Ca2MgN2 (Cc) by r2SCAN → mean Ca–neighbor distance (4 nearest neighbors) 2.418 Å, mean Mg–neighbor distance (4 nearest neighbors) 2.343 Å
Ca3MgAs2N6 (P1) by r2SCAN → mean Ca–neighbor distance (4 nearest neighbors) 2.396 Å
CaMg5N4 (C2) by r2SCAN → mean Ca–neighbor distance (4 nearest neighbors) 2.362 Å, mean Mg–neighbor distance (4 nearest neighbors) 2.176 Å
CaMg2Te3 (Cmcm) by r2SCAN → mean Ca–neighbor distance (4 nearest neighbors) 3.101 Å
Ba6SrCa2Zn3 (Cmm2) by r2SCAN → mean Ca–neighbor distance (4 nearest neighbors) 3.249 Å
Ca3Ga2As4 (C2/c) by HSE06 → mean Ca–neighbor distance (4 nearest neighbors) 2.995 Å